DFT results

## Sc₂SbSe (space group P6̄m2, no. 187)
mBEEF results
remark: doubtful: it includes the strain energy of another functional's geometry
formation enthalpy: -1.34 eV/atom

## Cu4CdHgSn2Te8 (space group Amm2)
vdW-DF-cx results
remark: doubtful: it includes the strain energy of another functional's geometry
formation enthalpy: -0.04 eV/atom

## zinc metatitanate (space group Cmc2₁, no. 36)
hybrid DFT (HSE06) results
formation enthalpy: -2.48 eV/atom
measured: ZnTiO3 (R-3): formation enthalpy -309.1 kcal/mol (298 K)

## Rb₂LiMnH₆ (space group P3̄m1, no. 164)
rSCAN results
remark: doubtful: it includes the strain energy of another functional's geometry
formation enthalpy: -0.30 eV/atom

## Zr₂Ru₃PdSi₃ (space group Amm2, no. 38)
r2SCAN+D3(BJ) results
formation enthalpy: -0.83 eV/atom

## Co₅Se₈ (space group F4̄3m, no. 216)
DFT-PBEsol results
formation enthalpy: -0.34 eV/atom

## WNi2Cu (space group P4/mmm)
hybrid DFT (HSE06) results
remark: doubtful: it includes the strain energy of another functional's geometry
formation enthalpy: 0.14 eV/atom

## Nb₃Te₂Se₄ (space group P1, no. 1)
rVV10 results
formation enthalpy: -0.64 eV/atom